DFT results

nitrided SiO₂ film on the Si(001) substrate, Si atom (bonded to 1 F at 1.62 Å, 1 N at 1.74 Å and 2 Si at 2.33 to 2.36 Å; bonded to the added F; 1.3 Å into the Si from the interface) at a regular Si-Si bond with added F (charge -1; 1.2 Å into the Si from the interface) in a stack / HSE06 (remark: one small model of the interface; atoms move off their sites) / ground-state Si partial charge from intrinsic atomic orbitals: 0.98 e